[PET-MAD corrected by r²SCAN, by classical dynamics] strontium orthoplumbate (#55), element: O, temperature: 1200, vacancies: 2: base-10 logarithm of the partial ionic conductivity of oxygen at 1200 K with 2% of O sites unoccupied (value or upper bound) = -1.54 log₁₀ of S/cm, activation energy for O diffusion with 2% O vacancies from MD with a DFT-corrected potential = 0.82 eV